Relaxed structures from a DFT study of the reaction I* + H* → HI(g) (recombinative desorption) at the two atoms of one dimer (Ge-I and Ge-H) on otherwise Cl-covered Si(001)-2×1

They can include metastable forms, forms that only their symmetry keeps from distorting, and reference structures, such as a clean host or a free molecule. Many lattices were held, and may come from another functional. Learned potentials proposed many of the starting structures, and made any amorphous part.

A slab (14 Cl, 2 Ge, 33 H, 1 I and 110 Si atoms), relaxed in r2SCAN+rVV10 with the first 64 atoms held:
160
Lattice="15.3748 0 0 0 15.3748 0 0 0 27.5" pbc="T T F"
H 1.922 0.789 6
H 5.766 0.789 6
H 9.609 0.789 6
H 13.453 0.789 6
H 1.922 3.055 6
H 5.766 3.055 6
H 9.609 3.055 6
H 13.453 3.055 6
H 1.922 4.633 6
H 5.766 4.633 6
H 9.609 4.633 6
H 13.453 4.633 6
H 1.922 6.899 6
H 5.766 6.899 6
H 9.609 6.899 6
H 13.453 6.899 6
H 1.922 8.476 6
H 5.766 8.476 6
H 9.609 8.476 6
H 13.453 8.476 6
H 1.922 10.742 6
H 5.766 10.742 6
H 9.609 10.742 6
H 13.453 10.742 6
H 1.922 12.32 6
H 5.766 12.32 6
H 9.609 12.32 6
H 13.453 12.32 6
H 1.922 14.586 6
H 5.766 14.586 6
H 9.609 14.586 6
H 13.453 14.586 6
Si 1.922 1.922 6.968
Si 5.766 1.922 6.968
Si 9.609 1.922 6.968
Si 13.453 1.922 6.968
Si 1.922 5.766 6.968
Si 5.766 5.766 6.968
Si 9.609 5.766 6.968
Si 13.453 5.766 6.968
Si 1.922 9.609 6.968
Si 5.766 9.609 6.968
Si 9.609 9.609 6.968
Si 13.453 9.609 6.968
Si 1.922 13.453 6.968
Si 5.766 13.453 6.968
Si 9.609 13.453 6.968
Si 13.453 13.453 6.968
Si 0 1.922 8.327
Si 3.844 1.922 8.327
Si 7.687 1.922 8.327
Si 11.531 1.922 8.327
Si 0 5.766 8.327
Si 3.844 5.766 8.327
Si 7.687 5.766 8.327
Si 11.531 5.766 8.327
Si 0 9.609 8.327
Si 3.844 9.609 8.327
Si 7.687 9.609 8.327
Si 11.531 9.609 8.327
Si 0 13.453 8.327
Si 3.844 13.453 8.327
Si 7.687 13.453 8.327
Si 11.531 13.453 8.327
Si 3.874 0 9.682
Si 7.659 0 9.683
Si 11.565 0 9.68
Si 15.346 0 9.683
Si 3.875 3.843 9.682
Si 7.656 3.844 9.684
Si 11.56 3.843 9.681
Si 15.346 3.843 9.681
Si 3.877 7.687 9.686
Si 7.657 7.687 9.686
Si 11.555 7.687 9.687
Si 15.343 7.687 9.683
Si 3.875 11.531 9.682
Si 7.656 11.531 9.684
Si 11.56 11.532 9.681
Si 15.346 11.532 9.681
Si 1.923 0 10.961
Si 9.614 0 10.957
Si 1.924 3.843 10.96
Si 9.609 3.844 10.962
Si 1.922 7.687 10.96
Si 9.604 7.687 10.974
Si 1.924 11.531 10.96
Si 9.609 11.531 10.962
Si 5.765 0 11.114
Si 13.455 0 11.116
Si 5.764 3.845 11.119
Si 13.453 3.838 11.108
Si 5.768 7.687 11.124
Si 13.45 7.687 11.115
Si 5.764 11.529 11.119
Si 13.453 11.536 11.108
Si 1.924 1.922 12.282
Si 9.616 1.92 12.279
Si 1.925 5.765 12.28
Si 9.605 5.76 12.291
Si 1.925 9.609 12.281
Si 9.606 9.615 12.291
Si 1.924 13.453 12.282
Si 9.616 13.455 12.279
Si 5.765 1.921 12.511
Si 13.455 1.921 12.511
Si 5.762 5.766 12.523
Si 13.449 5.756 12.501
Si 5.763 9.609 12.524
Si 13.449 9.618 12.501
Si 5.765 13.454 12.511
Si 13.455 13.454 12.511
Si 0.087 5.757 13.747
Si 0.087 9.617 13.747
Si 0.094 1.921 13.762
Si 3.752 1.922 13.764
Si 7.784 1.912 13.751
Si 11.442 1.917 13.765
Si 7.777 5.733 13.774
Si 11.442 5.747 13.755
Si 3.745 5.77 13.774
Si 3.745 9.604 13.774
Si 7.777 9.642 13.775
Si 11.442 9.628 13.755
Si 0.094 13.453 13.762
Si 3.752 13.453 13.764
Si 7.784 13.462 13.751
Si 11.442 13.458 13.764
Si 0.678 7.687 14.95
Si 0.713 0 14.974
Si 3.132 0 14.975
Si 8.401 0 14.97
Si 10.818 0 14.974
Si 0.711 3.844 14.972
Si 3.13 3.843 14.976
Si 8.403 3.815 14.978
Si 10.821 3.837 14.972
Si 3.094 7.687 14.986
Ge 8.408 7.687 15.022
Ge 10.904 7.687 15.04
Si 0.712 11.53 14.973
Si 3.13 11.531 14.977
Si 10.822 11.538 14.971
Si 8.404 11.56 14.978
H 11.434 7.687 16.475
Cl 0.011 -0.001 16.908
Cl 3.832 0 16.909
Cl 7.69 0 16.899
Cl 11.521 0.001 16.908
Cl 0.008 3.847 16.905
Cl 3.837 3.844 16.908
Cl 7.7 3.763 16.909
Cl 11.521 3.892 16.909
Cl 15.292 7.685 16.865
Cl 0.009 11.527 16.907
Cl 3.837 11.531 16.909
Cl 11.522 11.486 16.908
Cl 7.702 11.612 16.909
Cl 3.696 7.688 16.951
I 7.574 7.687 17.41

A slab (14 Cl, 2 Ge, 33 H, 1 I and 110 Si atoms), relaxed in r2SCAN+rVV10 with the first 64 atoms held:
160
Lattice="15.3748 0 0 0 15.3748 0 0 0 27.5" pbc="T T F"
H 1.922 0.789 6
H 5.766 0.789 6
H 9.609 0.789 6
H 13.453 0.789 6
H 1.922 3.055 6
H 5.766 3.055 6
H 9.609 3.055 6
H 13.453 3.055 6
H 1.922 4.633 6
H 5.766 4.633 6
H 9.609 4.633 6
H 13.453 4.633 6
H 1.922 6.899 6
H 5.766 6.899 6
H 9.609 6.899 6
H 13.453 6.899 6
H 1.922 8.476 6
H 5.766 8.476 6
H 9.609 8.476 6
H 13.453 8.476 6
H 1.922 10.742 6
H 5.766 10.742 6
H 9.609 10.742 6
H 13.453 10.742 6
H 1.922 12.32 6
H 5.766 12.32 6
H 9.609 12.32 6
H 13.453 12.32 6
H 1.922 14.586 6
H 5.766 14.586 6
H 9.609 14.586 6
H 13.453 14.586 6
Si 1.922 1.922 6.968
Si 5.766 1.922 6.968
Si 9.609 1.922 6.968
Si 13.453 1.922 6.968
Si 1.922 5.766 6.968
Si 5.766 5.766 6.968
Si 9.609 5.766 6.968
Si 13.453 5.766 6.968
Si 1.922 9.609 6.968
Si 5.766 9.609 6.968
Si 9.609 9.609 6.968
Si 13.453 9.609 6.968
Si 1.922 13.453 6.968
Si 5.766 13.453 6.968
Si 9.609 13.453 6.968
Si 13.453 13.453 6.968
Si 0 1.922 8.327
Si 3.844 1.922 8.327
Si 7.687 1.922 8.327
Si 11.531 1.922 8.327
Si 0 5.766 8.327
Si 3.844 5.766 8.327
Si 7.687 5.766 8.327
Si 11.531 5.766 8.327
Si 0 9.609 8.327
Si 3.844 9.609 8.327
Si 7.687 9.609 8.327
Si 11.531 9.609 8.327
Si 0 13.453 8.327
Si 3.844 13.453 8.327
Si 7.687 13.453 8.327
Si 11.531 13.453 8.327
Si 3.874 0 9.682
Si 7.66 0 9.683
Si 11.565 0 9.68
Si 15.345 0 9.682
Si 3.872 3.843 9.681
Si 7.661 3.844 9.684
Si 11.561 3.844 9.685
Si 15.338 3.844 9.684
Si 3.872 7.687 9.682
Si 7.662 7.687 9.682
Si 11.56 7.687 9.686
Si 15.337 7.687 9.682
Si 3.872 11.532 9.681
Si 7.662 11.531 9.684
Si 11.561 11.531 9.685
Si 15.339 11.531 9.684
Si 1.922 0 10.961
Si 9.615 0 10.959
Si 1.919 3.842 10.957
Si 9.611 3.847 10.969
Si 1.917 7.687 10.955
Si 9.606 7.687 10.968
Si 1.919 11.533 10.957
Si 9.611 11.527 10.969
Si 5.766 0 11.114
Si 13.455 0 11.115
Si 5.766 3.839 11.11
Si 13.449 3.85 11.123
Si 5.768 7.687 11.108
Si 13.451 7.687 11.123
Si 5.766 11.535 11.11
Si 13.45 11.524 11.123
Si 1.922 1.922 12.282
Si 9.62 1.92 12.281
Si 1.912 5.765 12.275
Si 9.637 5.769 12.297
Si 1.913 9.609 12.275
Si 9.638 9.605 12.297
Si 1.922 13.453 12.282
Si 9.62 13.455 12.281
Si 5.767 1.921 12.511
Si 13.452 1.922 12.51
Si 5.761 5.765 12.501
Si 13.422 5.769 12.526
Si 5.761 9.61 12.501
Si 13.422 9.606 12.525
Si 5.767 13.453 12.511
Si 13.452 13.453 12.51
Si 7.772 5.723 13.745
Si 3.746 5.76 13.749
Si 3.746 9.615 13.749
Si 7.772 9.651 13.745
Si 0.091 1.921 13.76
Si 3.752 1.921 13.761
Si 7.786 1.912 13.753
Si 11.444 1.926 13.769
Si 0.08 5.765 13.753
Si 11.428 5.857 13.815
Si 11.428 9.518 13.815
Si 0.081 9.609 13.753
Si 11.444 13.448 13.769
Si 0.091 13.453 13.761
Si 3.752 13.454 13.761
Si 7.786 13.462 13.753
Ge 8.626 7.687 14.825
Si 10.847 3.875 14.947
Si 3.125 7.687 14.944
Si 10.847 11.499 14.947
Si 0.712 0 14.972
Si 3.13 0 14.973
Si 8.407 0 14.972
Si 10.825 0 14.974
Si 0.708 3.847 14.968
Si 3.126 3.843 14.967
Si 8.429 3.823 14.957
Si 0.705 7.687 14.963
Si 0.708 11.527 14.968
Si 3.126 11.531 14.967
Si 8.429 11.551 14.957
Ge 11.099 7.687 15.45
Cl 0.012 0 16.908
Cl 3.834 0 16.908
Cl 7.696 0 16.905
Cl 11.522 0 16.912
Cl 0.011 3.846 16.905
Cl 7.718 3.817 16.898
Cl 3.835 3.855 16.904
Cl 11.506 3.88 16.906
Cl 0 7.687 16.901
Cl 3.869 7.689 16.888
Cl 0.011 11.527 16.905
Cl 3.836 11.52 16.904
Cl 11.504 11.493 16.907
Cl 7.72 11.553 16.899
I 7.411 7.698 17.444
H 8.936 7.693 18.005

A slab (14 Cl, 2 Ge, 33 H, 1 I and 110 Si atoms), relaxed in r2SCAN+rVV10 with the first 64 atoms held:
160
Lattice="15.3748 0 0 0 15.3748 0 0 0 27.5" pbc="T T F"
H 1.922 0.789 6
H 5.766 0.789 6
H 9.609 0.789 6
H 13.453 0.789 6
H 1.922 3.055 6
H 5.766 3.055 6
H 9.609 3.055 6
H 13.453 3.055 6
H 1.922 4.633 6
H 5.766 4.633 6
H 9.609 4.633 6
H 13.453 4.633 6
H 1.922 6.899 6
H 5.766 6.899 6
H 9.609 6.899 6
H 13.453 6.899 6
H 1.922 8.476 6
H 5.766 8.476 6
H 9.609 8.476 6
H 13.453 8.476 6
H 1.922 10.742 6
H 5.766 10.742 6
H 9.609 10.742 6
H 13.453 10.742 6
H 1.922 12.32 6
H 5.766 12.32 6
H 9.609 12.32 6
H 13.453 12.32 6
H 1.922 14.586 6
H 5.766 14.586 6
H 9.609 14.586 6
H 13.453 14.586 6
Si 1.922 1.922 6.968
Si 5.766 1.922 6.968
Si 9.609 1.922 6.968
Si 13.453 1.922 6.968
Si 1.922 5.766 6.968
Si 5.766 5.766 6.968
Si 9.609 5.766 6.968
Si 13.453 5.766 6.968
Si 1.922 9.609 6.968
Si 5.766 9.609 6.968
Si 9.609 9.609 6.968
Si 13.453 9.609 6.968
Si 1.922 13.453 6.968
Si 5.766 13.453 6.968
Si 9.609 13.453 6.968
Si 13.453 13.453 6.968
Si 0 1.922 8.327
Si 3.844 1.922 8.327
Si 7.687 1.922 8.327
Si 11.531 1.922 8.327
Si 0 5.766 8.327
Si 3.844 5.766 8.327
Si 7.687 5.766 8.327
Si 11.531 5.766 8.327
Si 0 9.609 8.327
Si 3.844 9.609 8.327
Si 7.687 9.609 8.327
Si 11.531 9.609 8.327
Si 0 13.453 8.327
Si 3.844 13.453 8.327
Si 7.687 13.453 8.327
Si 11.531 13.453 8.327
Si 3.875 0 9.684
Si 7.659 0 9.685
Si 11.561 0 9.684
Si 15.344 0 9.682
Si 3.874 3.843 9.682
Si 7.659 3.844 9.685
Si 11.56 3.841 9.682
Si 15.341 3.844 9.683
Si 3.873 7.687 9.681
Si 7.662 7.688 9.682
Si 11.564 7.688 9.682
Si 15.34 7.687 9.682
Si 3.874 11.531 9.682
Si 7.659 11.531 9.685
Si 11.559 11.533 9.682
Si 15.341 11.531 9.683
Si 1.922 0 10.96
Si 9.61 0.003 10.967
Si 1.921 3.842 10.958
Si 9.611 3.845 10.966
Si 1.92 7.687 10.957
Si 9.611 7.689 10.962
Si 1.921 11.532 10.958
Si 9.609 11.529 10.967
Si 5.767 0.001 11.118
Si 13.453 0 11.116
Si 5.766 3.843 11.116
Si 13.449 3.846 11.116
Si 5.767 7.687 11.109
Si 13.453 7.687 11.118
Si 5.766 11.531 11.117
Si 13.448 11.529 11.116
Si 1.921 1.922 12.281
Si 9.613 1.925 12.29
Si 1.919 5.765 12.277
Si 9.65 5.769 12.283
Si 1.919 9.609 12.278
Si 9.648 9.607 12.29
Si 1.921 13.452 12.281
Si 9.617 13.453 12.286
Si 5.767 1.923 12.517
Si 13.451 1.922 12.51
Si 5.76 5.771 12.51
Si 13.423 5.763 12.512
Si 5.758 9.603 12.511
Si 13.424 9.611 12.512
Si 5.765 13.452 12.514
Si 13.453 13.453 12.509
Si 7.789 5.737 13.727
Si 0.075 5.758 13.739
Si 0.076 9.615 13.74
Si 7.784 9.626 13.738
Si 0.091 1.921 13.761
Si 3.75 1.921 13.761
Si 7.781 1.921 13.772
Si 11.444 1.929 13.771
Si 3.744 5.768 13.766
Si 11.437 5.857 13.804
Si 11.439 9.513 13.806
Si 3.744 9.604 13.767
Si 0.092 13.452 13.761
Si 3.75 13.453 13.762
Si 7.782 13.464 13.763
Si 11.445 13.451 13.77
Ge 8.673 7.678 14.837
Si 10.851 3.881 14.946
Si 0.67 7.686 14.942
Si 8.441 11.534 14.928
Si 10.86 11.494 14.941
Si 0.711 0 14.972
Si 3.129 0 14.973
Si 8.412 0.003 14.98
Si 10.83 0.002 14.976
Si 0.706 3.848 14.967
Si 3.125 3.843 14.97
Si 8.432 3.849 14.952
Si 3.084 7.685 14.968
Si 0.707 11.525 14.967
Si 3.125 11.53 14.968
Ge 11.143 7.684 15.445
Cl 0.012 -0.001 16.908
Cl 3.836 -0.001 16.908
Cl 7.705 -0.001 16.917
Cl 11.525 0 16.915
Cl 3.833 3.843 16.906
Cl 0.008 3.851 16.903
Cl 11.505 3.886 16.906
Cl 7.711 3.959 16.897
Cl 3.687 7.684 16.944
Cl 15.302 7.687 16.865
Cl 0.01 11.523 16.905
Cl 3.839 11.525 16.905
Cl 7.715 11.505 16.902
Cl 11.501 11.494 16.905
H 7.511 9.355 17.347
I 7.45 7.703 17.392

A slab (14 Cl, 2 Ge, 32 H and 110 Si atoms), relaxed in r2SCAN+rVV10 with the first 64 atoms held:
158
Lattice="15.3748 0 0 0 15.3748 0 0 0 27.5" pbc="T T F"
H 1.922 0.789 6
H 5.766 0.789 6
H 9.609 0.789 6
H 13.453 0.789 6
H 1.922 3.055 6
H 5.766 3.055 6
H 9.609 3.055 6
H 13.453 3.055 6
H 1.922 4.633 6
H 5.766 4.633 6
H 9.609 4.633 6
H 13.453 4.633 6
H 1.922 6.899 6
H 5.766 6.899 6
H 9.609 6.899 6
H 13.453 6.899 6
H 1.922 8.476 6
H 5.766 8.476 6
H 9.609 8.476 6
H 13.453 8.476 6
H 1.922 10.742 6
H 5.766 10.742 6
H 9.609 10.742 6
H 13.453 10.742 6
H 1.922 12.32 6
H 5.766 12.32 6
H 9.609 12.32 6
H 13.453 12.32 6
H 1.922 14.586 6
H 5.766 14.586 6
H 9.609 14.586 6
H 13.453 14.586 6
Si 1.922 1.922 6.968
Si 5.766 1.922 6.968
Si 9.609 1.922 6.968
Si 13.453 1.922 6.968
Si 1.922 5.766 6.968
Si 5.766 5.766 6.968
Si 9.609 5.766 6.968
Si 13.453 5.766 6.968
Si 1.922 9.609 6.968
Si 5.766 9.609 6.968
Si 9.609 9.609 6.968
Si 13.453 9.609 6.968
Si 1.922 13.453 6.968
Si 5.766 13.453 6.968
Si 9.609 13.453 6.968
Si 13.453 13.453 6.968
Si 0 1.922 8.327
Si 3.844 1.922 8.327
Si 7.687 1.922 8.327
Si 11.531 1.922 8.327
Si 0 5.766 8.327
Si 3.844 5.766 8.327
Si 7.687 5.766 8.327
Si 11.531 5.766 8.327
Si 0 9.609 8.327
Si 3.844 9.609 8.327
Si 7.687 9.609 8.327
Si 11.531 9.609 8.327
Si 0 13.453 8.327
Si 3.844 13.453 8.327
Si 7.687 13.453 8.327
Si 11.531 13.453 8.327
Si 3.876 0 9.684
Si 7.66 0 9.684
Si 11.562 0 9.683
Si 15.345 0 9.681
Si 3.872 3.843 9.682
Si 7.656 3.843 9.68
Si 11.561 3.844 9.683
Si 15.339 3.845 9.684
Si 3.874 7.687 9.682
Si 7.665 7.687 9.684
Si 11.564 7.687 9.685
Si 15.341 7.687 9.683
Si 3.872 11.531 9.681
Si 7.656 11.532 9.68
Si 11.561 11.531 9.683
Si 15.339 11.53 9.684
Si 1.922 0 10.96
Si 9.611 0 10.965
Si 1.919 3.843 10.959
Si 9.605 3.841 10.958
Si 1.921 7.687 10.957
Si 9.614 7.687 10.969
Si 1.92 11.531 10.958
Si 9.605 11.533 10.958
Si 5.769 0 11.117
Si 13.455 0 11.114
Si 5.765 3.839 11.112
Si 13.449 3.849 11.123
Si 5.771 7.686 11.11
Si 13.454 7.687 11.124
Si 5.765 11.534 11.112
Si 13.449 11.525 11.123
Si 1.922 1.921 12.28
Si 9.614 1.923 12.284
Si 1.92 5.765 12.278
Si 9.649 5.762 12.29
Si 1.92 9.609 12.277
Si 9.649 9.612 12.29
Si 1.922 13.453 12.279
Si 9.614 13.451 12.283
Si 5.768 1.922 12.515
Si 13.454 1.921 12.51
Si 5.759 5.765 12.504
Si 13.434 5.769 12.528
Si 5.759 9.608 12.504
Si 13.434 9.605 12.527
Si 5.769 13.452 12.515
Si 13.454 13.453 12.51
Si 7.772 5.712 13.748
Si 7.772 9.66 13.749
Si 0.094 1.921 13.76
Si 3.751 1.921 13.759
Si 7.785 1.917 13.765
Si 11.444 1.924 13.763
Si 0.089 5.767 13.756
Si 3.747 5.764 13.76
Si 11.435 5.834 13.814
Si 11.435 9.54 13.813
Si 0.089 9.608 13.755
Si 3.747 9.61 13.758
Si 0.094 13.452 13.76
Si 3.751 13.454 13.758
Si 7.785 13.455 13.765
Si 11.444 13.45 13.763
Ge 8.748 7.687 14.664
Si 0.714 -0.001 14.971
Si 3.132 0 14.971
Si 10.826 -0.001 14.971
Si 0.712 3.846 14.969
Si 3.13 3.842 14.97
Si 8.437 3.826 14.975
Si 10.855 3.862 14.961
Si 0.709 7.687 14.969
Si 3.131 7.688 14.97
Si 0.713 11.528 14.968
Si 3.131 11.533 14.969
Si 8.438 11.546 14.976
Si 10.856 11.511 14.959
Si 8.408 15.373 14.975
Ge 11.114 7.687 15.422
Cl 0.013 -0.001 16.905
Cl 3.839 0 16.903
Cl 11.529 0 16.905
Cl 0.014 3.843 16.904
Cl 3.837 3.841 16.903
Cl 7.72 3.881 16.905
Cl 11.534 3.858 16.907
Cl 3.871 7.689 16.894
Cl 15.348 7.688 16.893
Cl 0.015 11.531 16.904
Cl 3.841 11.533 16.9
Cl 7.724 11.49 16.907
Cl 11.539 11.514 16.905
Cl 7.702 15.371 16.908
